1. Sr5CaNb2O8 in I4/mmm: PBEsol (remark: doubtful: the cell and its end members may not have kept one structure) energy of mixing from Ca3NbO4 and Sr3NbO4 in the Pm-3m structure 10.42 meV/atom